First-principles data

We ran DFT (r2SCAN) on the V-Sn compound V2Sn (I4/mmm) ((001)-plane biaxial strain: +3%) and found that its ε⊥ (normal to the (001) plane) is -2.918 %.

We ran DFT (PBEsol) on the Fe-Co-Ni compound Fe5CoNi2 (I4/mmm) ((001)-plane biaxial strain: +1%) and found that its ε⊥ (normal to the (001) plane) is -1.075 %.

We ran DFT (PBEsol) on scheelite-type calcium molybdate (I4_1/a) ((001)-plane biaxial strain: +2%) and found that its ε⊥ (normal to the (001) plane) is -1.461 %.

We ran DFT (r2SCAN) on the Rh-Pt compound RhPt5 (P4/mmm) ((001)-plane biaxial strain: +3%) and found that its ε⊥ (normal to the (001) plane) is -4.061 %.

When the Ti-Co-Cu compound TiCoCu (I4mm) ((001)-plane biaxial strain: +1.6%) is calculated with DFT (PBEsol), the ε⊥ (normal to the (001) plane) is -1.612 %.

We ran DFT (r2SCAN) on the Zr-V compound Zr8V (I4/mmm) ((001)-plane biaxial strain: -3%) and found that its ε⊥ (normal to the (001) plane) is 5.802 %.

When VCo6Ge (vanadium cobalt germanide) (P4/mmm) ((001)-plane biaxial strain: -1.5%) is calculated with DFT (PBEsol), the ε⊥ (normal to the (001) plane) is 2.095 %.

We ran DFT (r2SCAN) on the Pt-Rh-Co compound PtRhCo8 (P4/m) ((001)-plane biaxial strain: +3%) and found that its ε⊥ (normal to the (001) plane) is -4.543 %.

When Mn6SiGeC2 (I-42m) (+1% biaxial strain in the (001) plane) is calculated with DFT (r2SCAN), the ε⊥ (normal to the (001) plane) is -0.409 %.

When the Pt-Li-Ag compound Pt5LiAg2 (I4/mmm) ((001)-plane biaxial strain: +3%) is calculated with DFT (r2SCAN), the ε⊥ (normal to the (001) plane) is -3.603 %.

We ran DFT (r2SCAN) on the Zr-Ti-Au-Ag compound ZrTi7Au2Ag2 (I4mm) ((001)-plane biaxial strain: +1.5%) and found that its ε⊥ (normal to the (001) plane) is -2.094 %.

When CoGe2 (P42/mnm) (+1% biaxial strain in the (001) plane) is calculated with DFT (r2SCAN), the ε⊥ (normal to the (001) plane) is -1.064 %.